DFT results

According to hybrid DFT (HSE06), the V_Si–F_i complex in silicon (Si) (charge 0, spin 1/2, about Cs symmetry, nucleus: Si with 4 Si at 2.34 to 2.37 Å, 6.06 Å from the atom with the most spin, mean of 2 alike) has a net spin within the atom's Voronoi cell of 0.016 electrons, a s-projected spin magnetization within the atom's PAW sphere of 0.002 electrons and a N_p↑ − N_p↓ in the atom's PAW sphere of 0.007 electrons.
At the DFT (r2SCAN) level, N on O's site next to W on Hf's site in HfZrO4 (space group Pc) (polar orthorhombic phase, Hf and Zr in alternate (001) planes, charge +1, on the O site with 2 Hf at 2.04 to 2.13 Å and 1 Zr at 2.17 Å, atom: W with 1 N at 1.76 Å and 6 O at 1.99 to 2.36 Å, part of the defect) shows a net Bader charge on W in the ground state of 2.83 e.
According to optB88-vdW//rev-vdW-DF2, cyclo[C(CHCH)CHCHCHCH](ads) → cyclo[C(CHC)CHCHCHCH](ads) + H(ads) over Al-terminated RuAl (100) (remark: the same calculation in rev-vdW-DF2 missed its lab check) has a forward barrier E_a,fwd, referenced to the adsorbed reactant of 1.07 eV.
According to transition-state theory on ωB97M-V//r2SCAN+rVV10, the reaction OH* + FC6H4NH2 → C6H5FN* + H2O on amorphous SiO2 surface with an OH density of 4.1 nm⁻² (lateral cell area 1.45 nm², under 10 Pa of gas) (remark: r2SCAN+rVV10 missed its lab check on sticking probabilities; one patch of a glass that a learned potential made; the slab has a lower form) has an activation energy for reaction out of the adsorbed state from the Arrhenius equation at 250 °C of 1.61 eV, a log10(k/s⁻¹) from the adsorbed state at 250 °C of -2.9, a log10 k_r (reverse reaction, k_r in s⁻¹) at 250 °C of 2.6 and a log10 of the reactive sticking probability at 250 °C of -11.0.